First-principles data

BaCaZn2 (R3m) was studied in PET-MAD-S 1.6 (machine-learned potential) (remark: without LO-TO splitting), where its maximum zone-center phonon frequency (no LO-TO splitting) equals 146 cm⁻¹.